First-principles data

Q: What does DFT (r2SCAN) give for ThTcGaH2 in P63/mmc?
A: The density is 9.54 g/cm³, the cohesive energy is 4.39 eV/atom and the states at Fermi level is 0.72 per eV per atom.

Task: estimate the DFT (r2SCAN) result for ScRhZrRuTe2 in R3m.
Answer: density 7.97 g/cm³, energy above competing phases 11 meV/atom and cohesive energy 5.33 eV/atom

Q: What does DFT (r2SCAN) give for Hf3PdAl2 in Fd-3m?
A: The density is 10.52 g/cm³, the energy above competing phases is 15 meV/atom, the cohesive energy is 5.62 eV/atom and the states at Fermi level is 0.95 per eV per atom.

Task: estimate the DFT (r2SCAN) result for RhB8 in P-3m1.
Answer: density 4.64 g/cm³, energy above competing phases 224 meV/atom, cohesive energy 5.98 eV/atom and states at Fermi level 0.19 per eV per atom

Task: estimate the DFT (r2SCAN) result for W8HSe16 in P-6m2.
Answer: density 8.70 g/cm³, cohesive energy 4.79 eV/atom and states at Fermi level 0.182 per eV per atom

Q: What does DFT (r2SCAN) give for Cu2SnSeS2 in Cmc21?
A: The density is 5.12 g/cm³, the energy above competing phases is 31 meV/atom and the cohesive energy is 3.63 eV/atom.

Q: What does r2SCAN+rVV10 give for Ag2Ga2SeS3 in C2?
A: The density is 5.01 g/cm³, the energy above competing phases is 2 meV/atom and the cohesive energy is 3.62 eV/atom.

Task: estimate the r2SCAN+rVV10 result for carbon dioxide (CO2) in P4_2/mnm.
Answer: density 1.81 g/cm³, energy above competing phases 9 meV/atom and cohesive energy 5.84 eV/atom
Experiment gives CO2 (solid, Pa-3) a density of 1.56 g/cm³ (solid).

Task: estimate the r2SCAN+rVV10 result for Y5Te4Se4 in C2/m.
Answer: density 5.09 g/cm³, cohesive energy 5.05 eV/atom and states at Fermi level 0.337 per eV per atom

Task: estimate the r2SCAN+rVV10 result for Rb8H3O in R-3m.
Answer: density 2.33 g/cm³, energy above competing phases 62 meV/atom, cohesive energy 1.77 eV/atom and states at Fermi level 0.29 per eV per atom

Q: What does r2SCAN+rVV10 give for Cs3TlW2S8 in Pc?
A: The density is 4.60 g/cm³, the energy above competing phases is 0 meV/atom and the cohesive energy is 4.35 eV/atom.

Q: What does r2SCAN+rVV10 give for CsBI4 in F-43m?
A: The density is 3.48 g/cm³, the energy above competing phases is 116 meV/atom and the cohesive energy is 2.74 eV/atom.

Task: estimate the DFT (r2SCAN) result for LiGeTaO5 in P2_1/c.
Answer: density 5.63 g/cm³, energy above competing phases 5 meV/atom and cohesive energy 5.97 eV/atom

Q: What does DFT (r2SCAN) give for Li2Ca2MgSiN4 in C2/m?
A: The density is 2.93 g/cm³ and the cohesive energy is 4.34 eV/atom.

Q: What does DFT (r2SCAN) give for Ta35WN18 in Cm?
A: The density is 15.71 g/cm³, the energy above competing phases is 20 meV/atom, the cohesive energy is 7.91 eV/atom and the states at Fermi level is 0.30 per eV per atom.

Q: What does DFT (PBEsol) give for KZr2TaON3 in R3m?
A: The density is 7.62 g/cm³, the energy above competing phases is 92 meV/atom and the states at Fermi level is 0.33 per eV per atom.